formula, space group, case, functional, remark, result
Ru(0001) surface with a 1/4 ML p(2×2) oxygen adlayer in hcp hollow sites, -, "intact adsorbed Hf(NEtMe)4, at a coverage of 0.57/nm²", r2SCAN on r2SCAN+rVV10 geometries, -, post-adsorption work function φ 3.69 eV
reactant complex of the gas-phase ligand exchange AlH(CH3)2 + Si(CH3)3(N(CH3)2) → AlH(N(CH3)2)(CH3) + Si(CH3)4, -, multiplicity: singlet, ωB97X-D3(BJ), -, Si-C bond distance (bond that forms during the reaction) 4.09 angstrom; Si–C Mayer BO (bond made in the reaction) 0.00
amorphous In-Ga-Zn oxide (In:Ga:Zn = 1:3:2), -, "Ga atom (bonded to 4 O; 2.65 Å from the defect) at interstitial H (charge +1; as a hydroxyl; nearest metals Ga at 2.3 Å, Zn at 2.4 Å, Zn at 2.4 Å, Ga at 2.7 Å and Zn at 2.7 Å)", HSE06 on r2SCAN geometries, such values missed their lab check; a learned potential made the glass, NQCC C_Q for Ga-71 -19.1 MHz
α-cristobalite SiO2(101) with a single-silanol surface concentration of 4.9 × 10¹⁴ cm⁻², -, "reaction Ga-O-H* + SiMe3(NMe2) → Ga-O-SiMe3* + HNMe2 (next cycle's ligand exchange; following O-H* + GaMe3 → O-GaMe2* + CH4 and then O-GaMe2* + H2O → O-GaMe(OH)* + CH4 and then O-GaMe(OH)* + H2O → O-Ga(OH)2* + CH4; the grafted Ga is bonded to one O and one OH of the surface), 1.63 nm² surface cell", r2SCAN+rVV10, the starting surface has a lower form, "position of the slab's highest filled level on the vacuum scale prior to the reaction step -7.76 eV; lowest unoccupied energy level of the starting slab with respect to vacuum -1.70 eV; slab HOMO energy vs. vacuum after reaction (any gas-phase product removed) -6.98 eV; lowest unoccupied eigenvalue of the final-state slab (E_vac = 0, any gas-phase product removed) -1.55 eV"
pentatitanium trisilicide (Ti5Si3), P6_3/mcm, "boron interstitial migration, at the top of the highest barrier on the 3D diffusion pathway, 2 Si and 4 Ti neighboring B", r2SCAN meta-GGA, "rough, from a coarse k-mesh", relaxation volume ΔV_rel 8.7 Å³
reaction IrCp(CO)2* → IrCp(CO)* + CO* on Ir(111) precovered with 5.6 NH per nm², -, 1.61 nm² surface supercell, rev-vdW-DF2, "this method missed its lab check on clean surfaces' barriers; the layer rearranges into a lower form than its reference; the layer has a lower arrangement that the search missed; counts from the reactant's rearranged layer; the top may be too high, as its layer is in a higher form than the reactant's; the search may have missed a lower arrangement of the layer", energy barrier for the surface reaction from the adsorbed initial state 0.60 eV
bare Au(111) surface, -, "O atom (in ClMoO2; bonded to Mo; one of 2 alike) of the adsorbed product of the step MoO2Cl2 → MoO2Cl* + Cl*, at a coverage of 0.86/nm²", r2SCAN+rVV10, the real surface's full reconstruction is left out; the product may have lower forms, O-Mo bond distance 1.69 angstrom; z − z(top heavy atom of the adsorbate-free surface) 2.9 angstrom
bare Ti(0001) surface, -, "C atom (in C5HF4O2; bonded to 2 C and O) of reacted hexafluoroacetylacetone (enol) (split into C5HF4O2 (on Ti), 2 × F (on Ti) and H (on Ti)), at a coverage of 0.84/nm²", r2SCAN ΔSCF on r2SCAN+rVV10 geometries, "its lab check passed, but had no case like this; other products may be lower", "C 1s binding energy (referenced to the Fermi level, calibrated to one measured line) 286.55 eV"
CCOH* on Al/Ru-terminated RuAl(110), -, -, rev-vdW-DF2, -, "d(C_ads–Ru_surf), shortest 1.91 angstrom; d(C_ads–Al_surf), shortest 2.54 angstrom; C–C bond distance in the adsorbate 1.37 angstrom; C–O bond length in the adsorbate 1.32 angstrom; O–H bond length in the adsorbate 0.98 angstrom"
(100) facet of AgCl, -, "reaction AgBr* → Ag vacancy + AgBr(g) at a top Ag atom (originally bonded to 4 Cl), surface unit cell of 1.81 nm²", r2SCAN+rVV10, "not checked against measurements; the whole slab distorted, so it may not be the real surface", desorption energy of the etching product 3.10 eV
sublimation 1/2 Ag2(thd)2(PEt3)2(s) → AgC17H34O2P(g), -, "molecular solid, P-1, 2 f.u. per primitive cell", rev-vdW-DF2, "this method missed its lab check on differences between like compounds; probably too high, as the crystal has no thermal expansion or disorder; a very soft mode may overstate the entropy and pressure", "molar sublimation entropy Δ_subS_m(298 K, 1 bar) 270 J/(mol K)"
"aqueous conversion of [Hf(C6H4O2)2(OH)(H2O)2]⁻ (pentagonal bipyramidal, singlet, ligand bound by 4 phenolic O) to [Hf(C6H4O2)2(OH)(H2O)]⁻ (octahedral, singlet, ligand bound by 4 phenolic O)", -, "balanced by liquid water; ligand, in any protonation state: catecholate", ωB97M-V/SMD//B3LYP-D4 with no outer waters, not checked against measurements, standard free energy change ΔG° at 25 °C -0.1 kJ mol⁻¹
wurtzite cadmium(II) selenide, P6_3mc, niobium replacing cadmium (NbCd), HSE06 hybrid DFT, "spin-orbit coupling matters here, and is left out; less sure for a partly filled d or f shell; a charge may not be stable", (+3/+2) triple donor level above the valence band 0.22 eV; (+3/+2) triple donor level below the conduction band 1.36 eV
pristine Mo(110), -, "band of the bend of SiH bonded to four Mo (the higher in wavenumber of 2 such; one mode per cell) at the reacting site after the step SiH2Cl* → SiH2* + Cl* (earlier: SiH2Cl2 dissociates at its bond to Cl), 1.1 nm² supercell", rev-vdW-DF2, such values missed their lab check in r2SCAN+rVV10; the product may have lower forms, vibrational frequency in the harmonic approximation 566 1/cm
amorphous Ga-Zn mixed oxide with a molar Ga-to-Zn ratio of 2:1, -, "Ga atom (bonded to 6 O; to 5 O without the defect; 2.70 Å from the defect) at an O vacancy holding two H (charge +2; as one H on metal and a hydroxyl; the missing O was bonded to 2 Ga and 1 Zn; nearest metals Ga at 1.7 Å, Zn at 2.0 Å, Ga at 2.5 Å, Zn at 2.9 Å and Ga at 3.1 Å)", HSE06 on r2SCAN geometries, such values missed their lab check; a learned potential made the glass; includes a lasting rearrangement of the glass, NQCC C_Q for Ga-71 -12.7 MHz
monoclinic HfO2, P21/c, "Nb on Hf's site next to Sr on Hf's site, charge -2, spin 1/2, about C1 symmetry, nucleus: Hf with 7 O at 2.04 to 2.25 Å, 3.55 Å from the atom with the most spin", DD-PBE0 on HSE06 geometries, hardly checked against measurements for such a metal; the isotropic part lacks core polarization, isotropic hyperfine coupling constant of ¹⁷⁷Hf 6.31 MHz; axial part (A∥ − A_iso)/2 of the ¹⁷⁷Hf hyperfine tensor 0.28 MHz